DFT results

Si (silicon), (S_Si + As_Si) complex, charge 0, Cs but nearly C3v symmetry, atom: the defect's S, with 3 Si as neighbours / r2SCAN (remark: a nearby empty level may soften the modes too much) / on-site IFC along the stiffest principal axis (rest of the lattice fixed) 10.4 eV/Å² / on-site force constant along the intermediate principal axis (all other atoms fixed) 8.05 eV/Å² / minimum principal value of the onsite force-constant tensor Φii (all other atoms clamped) 3.17 eV/Å²
polar orthorhombic hafnia (space group Pca21), (Mg_Hf + C_O) complex, charge +1, at a 3-fold site of O, C1 symmetry, atom: the defect's C, with 2 O, 1 Mg and 1 Hf as neighbours / r2SCAN / on-site IFC along the stiffest principal axis (rest of the lattice fixed) 38.2 eV/Å² / on-site force constant along the intermediate principal axis (all other atoms fixed) 23.0 eV/Å² / minimum principal value of the onsite force-constant tensor Φii (all other atoms clamped) 9.79 eV/Å²
baddeleyite (zirconium dioxide), (Ta_Zr + Si_Zr) complex, charge +1, C1 symmetry, atom: the defect's Si, with 4 O as neighbours / r2SCAN / on-site IFC along the stiffest principal axis (rest of the lattice fixed) 41.3 eV/Å² / on-site force constant along the intermediate principal axis (all other atoms fixed) 38.1 eV/Å² / minimum principal value of the onsite force-constant tensor Φii (all other atoms clamped) 26.6 eV/Å²
InP (indium phosphide), Be_In, charge -1, Td symmetry, atom: the defect's Be, with 4 P as neighbours / r2SCAN / on-site IFC along the stiffest principal axis (rest of the lattice fixed) 5.56 eV/Å² / on-site force constant along the intermediate principal axis (all other atoms fixed) 5.55 eV/Å² / minimum principal value of the onsite force-constant tensor Φii (all other atoms clamped) 5.55 eV/Å²
C (space group Fd-3m), O on C's site next to S on C's site, charge +1, Cs symmetry, atom: the defect's O, with 2 C as neighbours / r2SCAN / on-site IFC along the stiffest principal axis (rest of the lattice fixed) 50.9 eV/Å² / on-site force constant along the intermediate principal axis (all other atoms fixed) 31.9 eV/Å² / minimum principal value of the onsite force-constant tensor Φii (all other atoms clamped) 17.9 eV/Å²
AlN (aluminum nitride), (N_i + Y_Al) complex, charge 0, Cs symmetry, atom: the defect's N, with 1 N, 2 Al and 1 Y as neighbours / r2SCAN / on-site IFC along the stiffest principal axis (rest of the lattice fixed) 54.4 eV/Å² / on-site force constant along the intermediate principal axis (all other atoms fixed) 17.3 eV/Å² / minimum principal value of the onsite force-constant tensor Φii (all other atoms clamped) 8.61 eV/Å²
MgO (magnesium oxide), B_Mg, charge 0, C3v symmetry, atom: the defect's B, with 3 O and 3 Mg as neighbours / r2SCAN / on-site IFC along the stiffest principal axis (rest of the lattice fixed) 18.8 eV/Å² / on-site force constant along the intermediate principal axis (all other atoms fixed) 16.7 eV/Å² / minimum principal value of the onsite force-constant tensor Φii (all other atoms clamped) 16.6 eV/Å²
Ge (germanium), (O_i + F_i) complex, at the measured lattice, charge +1, Cs symmetry, atom: the defect's O, with 2 Ge as neighbours / r2SCAN / on-site IFC along the stiffest principal axis (rest of the lattice fixed) 31.2 eV/Å² / on-site force constant along the intermediate principal axis (all other atoms fixed) 12.6 eV/Å² / minimum principal value of the onsite force-constant tensor Φii (all other atoms clamped) 1.60 eV/Å²